Simulation summary

r²SCAN with independent particles and HSE06's gap, at long wavelengths predicts that Ag<sub>2</sub>BaS<sub>4</sub>Sn (space group I222) (gap: HSE06, wavelength: 589, thickness: 500) has a long-wavelength refractive index (IPA) of 2.41 and a long-wavelength birefringence in the independent-particle approximation of 0.139.
r²SCAN+U with independent particles and HSE06's gap, at long wavelengths gives MnO<sub>3</sub>Te (space group Pnma) (gap: HSE06, wavelength: 589, thickness: 500) a long-wavelength refractive index (IPA) of 2.14 and a long-wavelength birefringence in the independent-particle approximation of 0.122.
r²SCAN+U with independent particles and HSE06's gap, at long wavelengths predicts that α-B<sub>2</sub>MnO<sub>4</sub> (gap: HSE06, wavelength: 589, thickness: 500) has a long-wavelength refractive index (IPA) of 1.76 and a long-wavelength birefringence in the independent-particle approximation of 0.021.
r²SCAN with independent particles and HSE06's gap, at long wavelengths gives Cu<sub>2</sub>LiS<sub>4</sub>Sb (space group I-42m) (gap: HSE06, wavelength: 589, thickness: 500) a long-wavelength refractive index (IPA) of 2.89 and a long-wavelength birefringence in the independent-particle approximation of 0.232.
r²SCAN with independent particles and r²SCANh's gap, at long wavelengths predicts that Zr3TiMo8O32 (space group C2) (gap: own, wavelength: 589, thickness: 500) has a long-wavelength refractive index (IPA) of 2.25 and a long-wavelength birefringence in the independent-particle approximation of 0.185.
r²SCAN with independent particles and HSE06's gap, at long wavelengths gives Sr3WO6 (space group P21/c) (gap: HSE06, wavelength: 589, thickness: 500) a long-wavelength refractive index (IPA) of 1.98 and a long-wavelength birefringence in the independent-particle approximation of 0.019.
r²SCAN with independent particles and G0W0's gap, at long wavelengths gives Ba<sub>2</sub>In<sub>2</sub>O<sub>5</sub> (space group Ima2) (gap: G0W0, wavelength: 589, thickness: 500) a long-wavelength refractive index (IPA) of 1.95 and a long-wavelength birefringence in the independent-particle approximation of 0.074.
r²SCAN with independent particles and HSE06's gap, at long wavelengths gives CoGa2O4 (space group Fd-3m) (gap: HSE06, wavelength: 589, thickness: 500) a long-wavelength refractive index (IPA) of 1.90 and a long-wavelength birefringence in the independent-particle approximation of 0.001. Measurements on CoGa2O4 (Fd-3m) find a refractive index of 1.999 (spinel, single crystal, at 600 nm, ellipsometry).
r²SCAN+rVV10 with independent particles and HSE06's gap, at long wavelengths gives sulvanite Cu<sub>3</sub>NbTe<sub>4</sub> (gap: HSE06, wavelength: 589, thickness: 500) a long-wavelength refractive index (IPA) of 3.15 and a long-wavelength birefringence in the independent-particle approximation of 0.000.
r²SCAN with independent particles and HSE06's gap, at long wavelengths predicts that BaO<sub>3</sub>Sr<sub>2</sub> (space group P-3m1) (gap: HSE06, wavelength: 589, thickness: 500) has a long-wavelength refractive index (IPA) of 1.87 and a long-wavelength birefringence in the independent-particle approximation of 0.001.
r²SCAN+U with independent particles and HSE06's gap, at long wavelengths gives pyrophanite (MnO<sub>3</sub>Ti) (gap: HSE06, wavelength: 589, thickness: 500) a long-wavelength refractive index (IPA) of 2.25 and a long-wavelength birefringence in the independent-particle approximation of 0.115. As measured, it has a refractive index of 2.481 (pyrophanite, single crystal, at 589 nm, in the basal plane, relative to air) and a size of the birefringence of 0.27 (pyrophanite, at 589 nm).
r²SCAN with independent particles and G0W0's gap, at long wavelengths predicts that Ba<sub>2</sub>HfS<sub>4</sub> (space group I4/mmm) (gap: G0W0, wavelength: 589, thickness: 500) has a long-wavelength refractive index (IPA) of 2.38 and a long-wavelength birefringence in the independent-particle approximation of 0.025.
r²SCAN with independent particles and G0W0's gap, at long wavelengths predicts that tetragonal rutile O<sub>2</sub>Sn (gap: G0W0, wavelength: 589, thickness: 500) has a long-wavelength refractive index (IPA) of 1.91 and a long-wavelength birefringence in the independent-particle approximation of 0.077. As measured, it has a refractive index of 2.04 (cassiterite, single crystal, at 589 nm, mean of the principal indices) and a size of the birefringence of 0.096 (cassiterite (tetragonal)).
r²SCAN with independent particles and HSE06's gap, at long wavelengths predicts that Ag2HgSiTe4 (space group I-42m) (gap: HSE06, wavelength: 589, thickness: 500) has a long-wavelength refractive index (IPA) of 3.20 and a long-wavelength birefringence in the independent-particle approximation of 0.038.
r²SCAN with independent particles and HSE06's gap, at long wavelengths gives InNbO<sub>3</sub> (space group R-3) (gap: HSE06, wavelength: 589, thickness: 500) a long-wavelength refractive index (IPA) of 2.37 and a long-wavelength birefringence in the independent-particle approximation of 0.126.
r²SCAN with independent particles and HSE06's gap, at long wavelengths predicts that Cu2MgSiS4 (space group Pmn21) (gap: HSE06, wavelength: 589, thickness: 500) has a long-wavelength refractive index (IPA) of 2.39 and a long-wavelength birefringence in the independent-particle approximation of 0.057.
r²SCAN with independent particles and HSE06's gap, at long wavelengths gives Ag<sub>2</sub>GeO<sub>3</sub> (space group P2<sub>1</sub>2<sub>1</sub>2<sub>1</sub>) (gap: HSE06, wavelength: 589, thickness: 500) a long-wavelength refractive index (IPA) of 2.19 and a long-wavelength birefringence in the independent-particle approximation of 0.077.
r²SCAN+U with independent particles and HSE06's gap, at long wavelengths predicts that B<sub>2</sub>FeInO<sub>6</sub> (space group R-3) (gap: HSE06, wavelength: 589, thickness: 500) has a long-wavelength refractive index (IPA) of 1.90 and a long-wavelength birefringence in the independent-particle approximation of 0.088.
r²SCAN with independent particles and HSE06's gap, at long wavelengths gives ordered Mg<sub>0.5</sub>Cd<sub>0.5</sub>Se (space group P-4m2) (gap: HSE06, wavelength: 589, thickness: 500) a long-wavelength refractive index (IPA) of 2.26 and a long-wavelength birefringence in the independent-particle approximation of 0.002.
r²SCAN+U with independent particles and HSE06's gap, at long wavelengths gives Y3VO6 (space group Cmc21) (gap: HSE06, wavelength: 589, thickness: 500) a long-wavelength refractive index (IPA) of 1.96 and a long-wavelength birefringence in the independent-particle approximation of 0.052.
r²SCAN with independent particles and HSE06's gap, at long wavelengths gives GeNi<sub>2</sub>O<sub>4</sub> (space group Fd-3m) (gap: HSE06, wavelength: 589, thickness: 500) a long-wavelength refractive index (IPA) of 2.04 and a long-wavelength birefringence in the independent-particle approximation of 0.013.
r²SCAN with independent particles and HSE06's gap, at long wavelengths gives MgGa2GeN4 (space group I-42m) (gap: HSE06, wavelength: 589, thickness: 500) a long-wavelength refractive index (IPA) of 2.18 and a long-wavelength birefringence in the independent-particle approximation of 0.017.
r²SCAN with independent particles and G0W0's gap, at long wavelengths predicts that Sr3Nb2O8 (space group R-3m) (gap: G0W0, wavelength: 589, thickness: 500) has a long-wavelength refractive index (IPA) of 1.86 and a long-wavelength birefringence in the independent-particle approximation of 0.024.
r²SCAN with independent particles and HSE06's gap, at long wavelengths predicts that Ba<sub>3</sub>Ga<sub>2</sub>O<sub>6</sub> (space group I4/mmm) (gap: HSE06, wavelength: 589, thickness: 500) has a long-wavelength refractive index (IPA) of 1.98 and a long-wavelength birefringence in the independent-particle approximation of 0.056.